{"formula": "Pt2CuSi", "sg": "P4/mmm", "xc": "PBEsol", "ΔH_f [eV per atom]": -0.38}
{"formula": "In₂Mg₂I₃BrCl₂", "sg": "#69", "xc": "MS2", "remark": "doubtful: it includes the strain energy of another functional's geometry", "ΔH_f [eV per atom]": -1.09}
{"formula": "Cs2SrMnI5Br", "sg": "I4mm", "xc": "PBEsol", "ΔH_f [eV per atom]": -1.46}
{"formula": "LiNaSe", "sg": "#129", "xc": "HSE06", "ΔH_f [eV per atom]": -1.30}
{"formula": "ZnPdHfSi₂", "sg": "#119", "xc": "optB88-vdW", "ΔH_f [eV per atom]": -0.37}
{"formula": "AlGaSb₂", "sg": "#26", "xc": "r2SCAN", "ΔH_f [eV per atom]": -0.24}
{"formula": "ZnSrSi", "sg": "#109", "xc": "rSCAN", "remark": "doubtful: it includes the strain energy of another functional's geometry", "ΔH_f [eV per atom]": -0.42}
{"formula": "Ti4AuSiC2", "sg": "P-6m2", "xc": "PET-MAD-S 1.6 (machine-learned potential)", "ΔH_f [eV per atom]": -0.84}
{"formula": "Ge₃In₂S₆", "sg": "#160", "xc": "LDA", "remark": "doubtful: it includes the strain energy of another functional's geometry", "ΔH_f [eV per atom]": -0.44}
{"formula": "Na₂Ca₂SeTeF₂", "sg": "#99", "xc": "SevenNet-0 (machine-learned potential)", "ΔH_f [eV per atom]": -2.18}
{"formula": "GeBiO₂I", "sg": "#107", "xc": "PBEsol", "ΔH_f [eV per atom]": -1.11}
{"formula": "In₃AuCu₂Ni₃Pd₃", "sg": "#2", "xc": "r2SCAN", "ΔH_f [eV per atom]": -0.22}